First-principles data

1. GaIn6Mg2 in C2/m: r2SCAN meta-GGA 4p-projected electron count per Ga site in the occupied bands 2.4, Ga 4p-band center vs. EF (occupied states) -3.07 eV
2. TaTi5C5 in C2/m: r2SCAN meta-GGA 3d-projected electron count per Ti site in the occupied bands 2.8, Ti 3d-band center vs. EF (occupied states) -2.93 eV, 5d-projected electron count per Ta site in the occupied bands 3.7, 2p-projected electron count per C site in the occupied bands 3.4, C 2p-band center vs. EF (occupied states) -3.66 eV
3. SnY4Sb2 in I-42d: r2SCAN+rVV10 4d-projected electron count per Y site in the occupied bands 2.1, Y 4d-band center vs. EF (occupied states) -2.32 eV, 5s-projected electron count per Sn site in the occupied bands 1.3, Sn 5s-band center vs. EF (occupied states) -7.65 eV, 5p-projected electron count per Sn site in the occupied bands 3.2, Sn 5p-band center vs. EF (occupied states) -2.10 eV
4. C5H6N4O in P21/c: r2SCAN+rVV10 2p-projected electron count per C site in the occupied bands 2.3, normalized first moment of the occupied C 2p projected density of states about the VBM -5.56 eV, 1s-projected electron count per H site in the occupied bands 0.5, normalized first moment of the occupied H 1s projected density of states about the VBM -6.74 eV, 2p-projected electron count per O site in the occupied bands 4.5, normalized first moment of the occupied O 2p projected density of states about the VBM -4.59 eV
5. AlCo6Ti in P4/mmm: r2SCAN meta-GGA 3d-projected electron count per Ti site in the occupied bands 3.0, Ti 3d-band center vs. EF (occupied states) -2.72 eV, 3d-projected electron count per Co site in the occupied bands 7.8, Co 3d-band center vs. EF (occupied states) -2.65 eV, 3p-projected electron count per Al site in the occupied bands 2.6, Al 3p-band center vs. EF (occupied states) -4.43 eV
6. Ga4Pd2NiY in R-3m: r2SCAN meta-GGA 4s-projected electron count per Ga site in the occupied bands 1.1, Ga 4s-band center vs. EF (occupied states) -7.05 eV, 4p-projected electron count per Ga site in the occupied bands 2.2, Ga 4p-band center vs. EF (occupied states) -3.73 eV
7. Ag6Mg6La in Immm: r2SCAN meta-GGA 5d-projected electron count per La site in the occupied bands 2.9, La 5d-band center vs. EF (occupied states) -1.49 eV, 4f-projected electron count per La site in the occupied bands 0.1, La 4f-band center vs. EF (occupied states) -1.57 eV, 4d-projected electron count per Ag site in the occupied bands 9.9, Ag 4d-band center vs. EF (occupied states) -5.08 eV
8. Bi2Ca2Sr in P-3m1: r2SCAN+rVV10 6s-projected electron count per Bi site in the occupied bands 1.8, normalized first moment of the occupied Bi 6s projected density of states about the VBM -9.74 eV, 6p-projected electron count per Bi site in the occupied bands 5.0, normalized first moment of the occupied Bi 6p projected density of states about the VBM -1.15 eV
9. LaCuBr4 in C2/c: r2SCAN+rVV10 5d-projected electron count per La site in the occupied bands 1.6, 4f-projected electron count per La site in the occupied bands 0.2, normalized first moment of the occupied La 4f projected density of states about the VBM -2.27 eV, 3d-projected electron count per Cu site in the occupied bands 9.8, normalized first moment of the occupied Cu 3d projected density of states about the VBM -0.87 eV, 4p-projected electron count per Br site in the occupied bands 5.4
10. Ag4Y3Gd in P4/mmm: r2SCAN meta-GGA 5d-projected electron count per Gd site in the occupied bands 2.2, Gd 5d-band center vs. EF (occupied states) -1.91 eV, 4f-projected electron count per Gd site in the occupied bands 7.0, Gd 4f-band center vs. EF (occupied states) -5.90 eV, 4d-projected electron count per Y site in the occupied bands 2.1, Y 4d-band center vs. EF (occupied states) -1.90 eV
11. C16H24N2NiO10S2 in P-1: r2SCAN+rVV10 2p-projected electron count per N site in the occupied bands 2.2, normalized first moment of the occupied N 2p projected density of states about the VBM -6.73 eV, 1s-projected electron count per H site in the occupied bands 0.6, normalized first moment of the occupied H 1s projected density of states about the VBM -6.38 eV, 3d-projected electron count per Ni site in the occupied bands 8.2, normalized first moment of the occupied Ni 3d projected density of states about the VBM -1.17 eV
12. UDy2Cs2S6 in C2/m: r2SCAN+rVV10 5p-projected electron count per Cs site in the occupied bands 6.0, normalized first moment of the occupied Cs 5p projected density of states about the VBM -8.93 eV, 5d-projected electron count per Dy site in the occupied bands 1.8, 6d-projected electron count per U site in the occupied bands 2.3, 5f-projected electron count per U site in the occupied bands 2.8, normalized first moment of the occupied U 5f projected density of states about the VBM -0.70 eV